{"compound": "orthorhombic Pd2NiNa2Se4", "space_group": "Fmmm, no. 69", "method": "r2SCAN+rVV10", "mixing energy relative to Na2Pd3Se4 and Na2Ni3Se4 in the Fmmm structure [meV atom⁻¹]": 0.160}